gas-phase reaction AlCl3 + HF → AlFCl2 + HCl
functional: transition-state theory on r2SCAN-D4//PBE0-D3(BJ)
remark: not checked against measurements; the saddle lies below the separated products; the reactants first form a complex; the barrier from the reactants' complex may be much higher; at the collision or kT/h limit
base-10 logarithm of the per-molecule reaction rate in s⁻¹ at 200 °C and p(co-reactant) = 100 Pa: 7.0
base-10 logarithm of the per-molecule reaction rate in s⁻¹ at 300 °C and p(co-reactant) = 100 Pa: 6.9
base-10 logarithm of the per-molecule reaction rate in s⁻¹ at 400 °C and p(co-reactant) = 100 Pa: 6.9

gas-phase reaction TiCp2Cl2 + HF → TiCp2FCl + HCl
functional: transition-state theory on ωB97M-V//PBE0-D3(BJ)
remark: not checked against measurements; the barrier from the reactants' complex may be much higher
base-10 logarithm of the per-molecule reaction rate in s⁻¹ at 200 °C and p(co-reactant) = 100 Pa: -2.6
base-10 logarithm of the per-molecule reaction rate in s⁻¹ at 300 °C and p(co-reactant) = 100 Pa: -1.7
base-10 logarithm of the per-molecule reaction rate in s⁻¹ at 400 °C and p(co-reactant) = 100 Pa: -1.0

the gas-phase reaction Pd(acac)2 + HF → PdF(acac) + Hacac, acac: acetylacetonato
functional: transition-state theory on CCSD(T)//PBE0-D3(BJ)
remark: not checked against measurements; the saddle lies below the separated products; the barrier from the reactants' complex may be much higher
base-10 logarithm of the per-molecule reaction rate in s⁻¹ at 200 °C and p(co-reactant) = 100 Pa: -8.6
base-10 logarithm of the per-molecule reaction rate in s⁻¹ at 300 °C and p(co-reactant) = 100 Pa: -5.3
base-10 logarithm of the per-molecule reaction rate in s⁻¹ at 400 °C and p(co-reactant) = 100 Pa: -2.9

gas-phase reaction SiMe(OMe)3 + H2O → SiMe(OH)(OMe)2 + MeOH
functional: transition-state theory on ωB97M-V//PBE0-D3(BJ)
remark: not checked against measurements; the barrier from the reactants' complex may be much higher
base-10 logarithm of the per-molecule reaction rate in s⁻¹ at 200 °C and p(co-reactant) = 100 Pa: -9.4
base-10 logarithm of the per-molecule reaction rate in s⁻¹ at 300 °C and p(co-reactant) = 100 Pa: -7.5
base-10 logarithm of the per-molecule reaction rate in s⁻¹ at 400 °C and p(co-reactant) = 100 Pa: -6.1